Ga$_3$Ir$_2$Sc$_2$ (C2/m, no. 12) by DFT (r2SCAN) → average Sc Bader charge 1.63 e, average Ir Bader charge -1.79 e, average Ga Bader charge 0.11 e